* orthorhombic Al4CO4 [No. 36]: r2SCAN+D3(BJ)-ATM low-frequency dielectric constant 5.9
* monoclinic Ca2Pb3O8 [No. 12], at 10 GPa: r2SCAN meta-GGA lowest optical-branch frequency at the BZ center (negative for an imaginary mode) 68.50 cm^-1, mean electronic dielectric constant ε_∞ 4.174, isotropically averaged refractive index n(λ → ∞) 2.043
* HfZr3C [Pm-3m], on the lattice of HfZr3O: HISS calculated E_gap 0.00 eV
* tetragonal ZrMo2N3 [No. 123]: DFT (PBEsol) ΔH_f -0.78 eV per atom
* trigonal NaSnAs [No. 156]: DFT-LDA average volume per atom 25.9 Å^3/atom
* tetragonal Hf5Cd [No. 123], +2% uniaxial strain along [100], other dimensions held: HSE06 hybrid DFT near-Fermi-level density of states (DOS, window half-width ≈ 0.2 eV) 0.823 states/eV per atom, elastic strain energy 5.339 meV/atom, uniaxial stress (+ tensile, − compressive) 3.697 GPa
* cubic YLi4Ag [No. 216]: HSE06 hybrid DFT (remark: without LO-TO splitting) ω_max(Γ) 513 cm^-1
* MgZnSn2As4 [I-4], +2% biaxial strain in the (100) plane: HSE06 hybrid DFT average volume per atom 27.0 Å^3/atom
* trigonal HfZr2GeC4 [No. 156], on the lattice of HfZr2SiC4: HSE06 hybrid DFT calculated E_gap 1.34 eV
* rhombohedral AgTlSe2 [No. 166], +1.2% biaxial strain in the (11-20) plane: HSE06 hybrid DFT calculated E_gap 0.00 eV [experimental value: unstrained AgTlSe2 (phase not stated): band gap = 0.72 eV]
* rhombohedral TiCoGe2Si2 [No. 160]: AM05 average volume per atom 15.1 Å^3/atom
* orthorhombic CaInGa2 [No. 63]: HSE06 hybrid DFT near-Fermi-level density of states (DOS, window half-width ≈ 0.2 eV) 0.304 states/eV per atom
* cubic Sr4Au4Bi3Sb [No. 215]: HSE06 hybrid DFT calculated E_gap 0.00 eV
* tetragonal TaRhCoZn [No. 119], at 20 GPa: HSE06 hybrid DFT average volume per atom 12.6 Å^3/atom
* monoclinic Cu2Al2SSe3 [No. 5]: r2SCAN meta-GGA calculated E_gap 1.67 eV
* Ta2Ti2GeSi [P4mm]: HSE06 hybrid DFT near-Fermi-level density of states (DOS, window half-width ≈ 0.2 eV) 0.393 states/eV per atom
* tetragonal Sc8Zr2ZnHg [No. 139], -2% uniaxial strain along [110]: HSE06 hybrid DFT average volume per atom 23.2 Å^3/atom
* tetragonal FePtNi [No. 107]: PBEsol+SOC calculated E_gap 0.00 eV
* cubic Sr2TlTaO6 [No. 225]: HSE06 hybrid DFT average volume per atom 14.3 Å^3/atom
* ScGaN2 [Cm], +2% uniaxial strain along [010]: DFT (PBEsol) average volume per atom 12.4 Å^3/atom
* orthorhombic Mo2Rh [No. 67]: HISS calculated E_gap 0.00 eV
* HgGeTe [P3m1]: optB86b-vdW calculated E_gap 0.00 eV
* hexagonal Hf4AuC2As [No. 187]: DFT (PBEsol) ΔH_f -0.89 eV per atom
* rhombohedral TaNS [No. 166]: vdW-DF-cx (remark: doubtful: it includes the strain energy of another functional's geometry) ΔH_f -1.45 eV per atom